Calculated properties

## gallium dangling bond back-bonded to three N atoms with an S atom added, near the interface of SiO2 on the polar faces of GaN, 0.7 Å into the GaN from interface 1, the Ga face, (0001), of GaN against SiO2
TASK results
remark: one site in one model; a metastable level in HSE06; a lower structure may be missing; the passivant doesn't stay bonded at the defect; the defect moves or rebonds away from this site; its rebonding leaves an atom further out short of a bond; its depth differs with its charge; the same calculation in HSE06 missed its lab check
thermodynamic charge transition level ε(+5/+4) referenced to the GaN valence band maximum: 1.57 eV

## gaseous MoHF4, name: tetrafluorohydridomolybdenum
binary-encounter-Bethe (BEB) theory on G0W0 levels//ωB97X-D3(BJ) results
remark: not checked against measurements
maximum total electron-impact ionization cross section: 9.38 Å²
electron energy at which the ionization cross section peaks: 110 eV

## gas-phase reaction Rh(OAc)3 + H2 → RhH(OAc)2 + AcOH
transition-state theory on PBE0-D3(BJ) results
remark: not checked against measurements; oxidative addition wasn't searched
base-10 logarithm of the per-molecule reaction rate in s⁻¹ at 200 °C and p(co-reactant) = 100 Pa: -2.3
base-10 logarithm of the per-molecule reaction rate in s⁻¹ at 300 °C and p(co-reactant) = 100 Pa: -0.9
base-10 logarithm of the per-molecule reaction rate in s⁻¹ at 400 °C and p(co-reactant) = 100 Pa: 0.1

## wurtzite gallium(III) nitride, In–Mn complex (In_Ga–Mn_Ga), charge +2, spin 1, about C1 symmetry, nucleus: Mn with 4 N at 1.78 to 1.82 Å, part of the defect and with the most spin
r²SCAN on HSE06 geometries results
remark: not checked against measurements
e²Qq/h (⁵⁵Mn): -9.78 MHz